DFT results

| Compound | Space group | Case | Theory | Remark | Work function [eV] |
|---|---|---|---|---|---|
| (10-11)-oriented HfCo2P2 surface | P-3m1, no. 164 | 13.9 Å film | vdW-DF-cx | - | 4.53 |
| (001)-oriented NiFe2Se4 surface | C2/m, no. 12 | 5.2 Å film | r2SCAN meta-GGA | doubtful | 5.29 |